Calculated properties

Compound; Symmetry; Case; Functional; Remark; Result
sodium niobium oxide (NaNbO₂); R3m, No. 160; -; DD-RSH-CAM; -; calculated E_g 2.49 eV
RbMg4Sb3; P4/mmm; at 4 GPa; PBEsol; without LO-TO splitting; highest-frequency Γ mode without LO–TO splitting 294 cm^-1
tungsten iridium nickel silicide (WIrNiSi₃); Pmm2, No. 25; -; PBEsol; -; "D(E) averaged from about 0.4 eV below to about 0.4 eV above E_F 0.577 states/eV per atom; highest Γ-point phonon frequency of the simulation cell 374.5 cm^-1"
scandium gallium aluminum nitride (ScGaAlN₃); I4mm, No. 107; -1.6% [001] uniaxial strain; r2SCAN; -; "lattice parameter a 3.072 angstrom; unit cell dimension c 12.45 angstrom; D_calc 5.193 g/cm3; mean nearest-neighbour (NN) spacing 2.005 angstrom; min. Ga–1NN distance 1.979 angstrom; mean lateral strain ε_lat 0.539 %"